cobalt(III) phosphate (CoPO₄) in Pnma was studied in r²SCAN+U, where its gap slope with pressure equals 15.1 meV/GPa, its calculated gap slope with log volume equals -0.91 eV, its calculated least direct gap slope with log volume equals -1.15 eV, its log moment slope with log volume equals 0.03 and its hydrostatic bulk modulus equals 59.9 GPa.
Mg2ZnAsN in P4/mmm was studied in DFT-r2SCAN, where its gap slope with pressure equals 17.5 meV/GPa, its calculated gap slope with log volume equals -1.78 eV, its calculated least direct gap slope with log volume equals -3.96 eV and its hydrostatic bulk modulus equals 102 GPa.
NaCo₃(HPO₄)₂(PO₄) in C2/c was studied in r²SCAN+U, where its gap slope with pressure equals 10.4 meV/GPa, its calculated gap slope with log volume equals -1.17 eV, its calculated least direct gap slope with log volume equals -0.98 eV, its log moment slope with log volume equals 0.01 and its hydrostatic bulk modulus equals 113 GPa.
Within DFT-r2SCAN, Ba4Ta2WO12 in R3m is found to have a gap slope with pressure of 6.8 meV/GPa, a calculated gap slope with log volume of -0.81 eV, a calculated least direct gap slope with log volume of -0.81 eV and a hydrostatic bulk modulus of 119 GPa.
Within r²SCAN+rVV10, Ca₂MnTe₃ in Cmcm is found to have a gap slope with pressure of -72.4 meV/GPa, a calculated gap slope with log volume of 2.20 eV, a calculated least direct gap slope with log volume of 1.18 eV, a log moment slope with log volume of 0.08 and a hydrostatic bulk modulus of 30.4 GPa.
Within r²SCAN+U, Ni2NbBO6 in Pnma is found to have a gap slope with pressure of -5.2 meV/GPa, a calculated gap slope with log volume of 1.00 eV, a calculated least direct gap slope with log volume of 1.00 eV, a log moment slope with log volume of 0.05 and a hydrostatic bulk modulus of 193 GPa.
Within r²SCAN+rVV10, CdAlSbSe in R3m is found to have a gap slope with pressure of 44.5 meV/GPa, a calculated gap slope with log volume of -2.44 eV, a calculated least direct gap slope with log volume of -2.44 eV and a hydrostatic bulk modulus of 54.8 GPa.
Within DFT-r2SCAN, double perovskite Ba₂ZnMoO₆ is found to have a gap slope with pressure of -10.6 meV/GPa, a calculated gap slope with log volume of 1.49 eV, a calculated least direct gap slope with log volume of -1.88 eV and a hydrostatic bulk modulus of 141 GPa.
Within r²SCAN+rVV10, C₁₂H₁₀ClIN₂ in P-1 is found to have a gap slope with pressure of 71.2 meV/GPa, a calculated gap slope with log volume of -0.85 eV, a calculated least direct gap slope with log volume of -0.91 eV and a hydrostatic bulk modulus of 11.9 GPa.
Within r²SCAN+U+rVV10, Tl₂MnF₅·H₂O in Cmcm is found to have a gap slope with pressure of 5.3 meV/GPa, a calculated gap slope with log volume of -0.18 eV, a log moment slope with log volume of 0.02 and a hydrostatic bulk modulus of 32.9 GPa.
YAg₃F₆ in R-3c was studied in DFT-r2SCAN, where its gap slope with pressure equals -83.9 meV/GPa, its calculated gap slope with log volume equals 2.34 eV, its calculated least direct gap slope with log volume equals 0.65 eV and its hydrostatic bulk modulus equals 27.9 GPa.
Within r²SCAN+rVV10, Tl2BaTe2 in R-3m is found to have a gap slope with pressure of -76.7 meV/GPa, a calculated gap slope with log volume of 1.90 eV, a calculated least direct gap slope with log volume of -0.66 eV and a hydrostatic bulk modulus of 24.8 GPa.
Within r²SCAN+rVV10, C₁₀H₅Cl₄NS₂ in P2₁ is found to have a gap slope with pressure of -91.7 meV/GPa, a calculated gap slope with log volume of 0.97 eV, a calculated least direct gap slope with log volume of 0.63 eV and a hydrostatic bulk modulus of 10.6 GPa.
Within r²SCAN+rVV10, CaYAgTe₂Se in Cmcm is found to have a gap slope with pressure of -44.0 meV/GPa, a calculated gap slope with log volume of 2.16 eV, a calculated least direct gap slope with log volume of 1.86 eV and a hydrostatic bulk modulus of 49.1 GPa.
Fe₂O(BO₃) in P2₁/c was studied in r²SCAN+U, where its gap slope with pressure equals -10.6 meV/GPa, its calculated gap slope with log volume equals 1.63 eV, its calculated least direct gap slope with log volume equals 1.62 eV, its log moment slope with log volume equals 0.09 and its hydrostatic bulk modulus equals 154 GPa.
Within r²SCAN+rVV10, Ba2Bi2O2Se3 in C2/m is found to have a gap slope with pressure of -31.7 meV/GPa, a calculated gap slope with log volume of 1.34 eV, a calculated least direct gap slope with log volume of 0.29 eV and a hydrostatic bulk modulus of 42.3 GPa.
Within DFT-r2SCAN, Sr₂Ti₄O₉F₂ in C2/m is found to have a gap slope with pressure of -3.6 meV/GPa, a calculated gap slope with log volume of 0.44 eV and a hydrostatic bulk modulus of 124 GPa.
LiCu₂F₆ in P4₂/mnm was studied in DFT-r2SCAN, where its gap slope with pressure equals -3.6 meV/GPa, its calculated gap slope with log volume equals 0.30 eV, its calculated least direct gap slope with log volume equals -0.12 eV, its log moment slope with log volume equals -0.03 and its hydrostatic bulk modulus equals 84.8 GPa.
Within r²SCAN+rVV10, C₇H₅Cl₂FN₂O₃ in P-1 is found to have a gap slope with pressure of -50.8 meV/GPa, a calculated gap slope with log volume of 0.74 eV, a calculated least direct gap slope with log volume of 1.09 eV and a hydrostatic bulk modulus of 14.6 GPa.
KNa₂BN₂ in I4/mmm was studied in DFT-r2SCAN, where its gap slope with pressure equals 102 meV/GPa, its calculated gap slope with log volume equals -4.90 eV, its calculated least direct gap slope with log volume equals -5.14 eV and its hydrostatic bulk modulus equals 48.2 GPa.
AgScS₂ in R3m was studied in DFT-r2SCAN, where its gap slope with pressure equals -22.5 meV/GPa, its calculated gap slope with log volume equals 1.73 eV, its calculated least direct gap slope with log volume equals 2.58 eV and its hydrostatic bulk modulus equals 77.1 GPa.
YAlO2S in P4mm was studied in DFT-r2SCAN, where its gap slope with pressure equals 46.8 meV/GPa, its calculated gap slope with log volume equals -5.88 eV, its calculated least direct gap slope with log volume equals -5.88 eV and its hydrostatic bulk modulus equals 126 GPa.
Within r²SCAN+U, ramsdellite manganese(IV) oxide in Pnma is found to have a gap slope with pressure of 18.7 meV/GPa, a calculated gap slope with log volume of -2.37 eV, a calculated least direct gap slope with log volume of -2.37 eV, a log moment slope with log volume of 0.38 and a hydrostatic bulk modulus of 127 GPa. In the lab, MnO2 (phase not stated) shows a bulk modulus of 340 GPa (polycrystal, adiabatic, Birch-Murnaghan fit, initial density 4.31 g/cm3, shock-wave Hugoniot).
Na₂PbP₂O₇ in P-1 was studied in DFT-r2SCAN, where its gap slope with pressure equals 28.7 meV/GPa, its calculated gap slope with log volume equals -1.16 eV, its calculated least direct gap slope with log volume equals -1.21 eV and its hydrostatic bulk modulus equals 40.6 GPa.